First-principles data

r²SCAN predicts that the 121Sb Mössbauer spectrum of RbSbF6 [R-3] has an isomer shift against InSb (Sb) of 9.99 mm/s, a quadrupole coupling (Sb) of 0.78 mm/s, a field gradient Vzz (Sb) of -1.79 ×10²¹ V/m² and a field gradient's asymmetry (Sb) of 0.00.

r²SCAN predicts that Ti<sub>5</sub>FeRh<sub>6</sub> [Immm, no. 71] has a nearest neighbours (Ti–Rh) of 2.55 Å and a nearest neighbours (Ti–Fe) of 2.69 Å.